Calculated properties

α-quartz SiO2 in P3221 | PBE+D3 (remark: doubtful: it includes the strain energy of another functional's geometry) | relative total energy (P6422 phase taken as zero): -29.57 meV atom⁻¹